DFT results

According to GGA-PBE, Zn2TiSnO6 (C2/m) (remark: without LO-TO splitting) has a top zone-centre optical mode of 716 1/cm.
At the GGA-PBEsol level, Li4CoZnIn2 (R3m, #160) (-1.6% biaxial strain parallel to (10-10)) shows a near-Fermi-level density of states (DOS, window half-width ≈ 0.2 eV) of 0.441 states/eV per atom, a strain energy of 2.831 meV per atom and an average in-plane stress (tensile positive) of -1.950 GPa.
At the r2SCAN+rVV10 level, MgCr2Te4 (Fd-3m, #227) (under an applied pressure of 5 GPa) shows a compression modulus of 76 GPa.
According to GGA-PBEsol, ZrPtSi2 (Pmc21, #26) (ε_[010] = +2%, uniaxial) has a unit cell dimension a of 3.018 Å, a b of 7.058 Å, a length of lattice vector c of 6.099 Å, a density of 8.756 g/cm3, a mean NN distance of 2.553 Å and a minimum first-shell coordination distance d_min of Si of 2.451 Å.
At the PET-OMat-S (machine-learned potential) level, ZrSi5N8 (R-3m, #166) shows an average volume per atom of 9.4 A^3/atom.
At the MACE-MPA-0 (machine-learned potential) level, Pb3Ti2SiO9 (P4/mmm, #123) shows an average volume per atom of 12.0 A^3/atom.
According to rev-vdW-DF2, SnGeS2 (R3m, #160) (remark: without LO-TO splitting) has a top zone-centre optical mode of 237 1/cm.
According to MACE-MPA-0 (machine-learned potential), Al4PAs2Sb (R3m, #160) (ε_[0001] = +0.5%, uniaxial) (remark: without LO-TO splitting) has a top zone-centre optical mode of 404 1/cm.